* monoclinic Cd3ZnSe4 (cadmium zinc selenide) (space group Cm): MACE-MPA-0 (machine-learned potential) G_VRH 15.00 GPa, Hill Young's modulus EH 40.28 GPa, νH 0.343, longitudinal wave velocity of the polycrystalline aggregate 3.463 km/s, vt (polycrystal) 1.692 km/s, Debye temperature from elastic constants 185.3 K
* 3C-SiC: PBEsol+D3(BJ) incompressibility 225 GPa; vs observed: bulk modulus 224 GPa (β (cubic))
* Li3CoF6 (space group R-3): PET-OMat-S (machine-learned potential) lowest optical-branch frequency at the BZ center (negative for an imaginary mode) 112.5 cm-1
* rhombohedral GaAs (gallium arsenide) (space group R-3m), same cell size and shape as GaP: DFT (PBE) G_VRH 36.92 GPa, Hill Young's modulus EH 98.71 GPa, elastic stiffness c11 157.2 GPa, elastic stiffness c12 73.62 GPa, elastic stiffness c13 64.51 GPa; vs observed: unstrained GaAs (F-43m): Young's modulus 124 GPa; unstrained GaAs (phase not stated): shear modulus 46.6 GPa (isotropic average)
* CdZnI4, sheet: rev-vdW-DF2 ionisation energy 6.4 eV
* cubic CsKMoF6 (cesium potassium molybdenum fluoride) (space group F-43m): PW91 (remark: doubtful: it includes the strain energy of another functional's geometry) E_form -2.7 eV atom⁻¹
* tetragonal intermetallic Ti2MnFe (space group P4/mmm), +2.25% biaxial strain in (001), no Poisson relaxation: CHGNet 0.3.0 (machine-learned potential) lowest optical-branch frequency at the BZ center (negative for an imaginary mode) 89.86 cm-1
* V2O5 (space group Pbam), on the lattice of Ta2O5: r2SCAN0 (remark: doubtful: a control may not isolate what it is meant to, or may not be quite as described) computed bandgap 2.7 eV; vs observed: V2O5 (phase not stated): optical gap 2.2 eV (undoped)